First-principles data

| Compound | Symmetry | Method | Lowest optical phonon at the zone centre (negative if imaginary) [cm⁻¹] |
|---|---|---|---|
| AuTlBr4 | C2/m | rVV10 | 34.98 |
| PdAlSb | F-43m | DFT (r2SCAN) | 165.5 |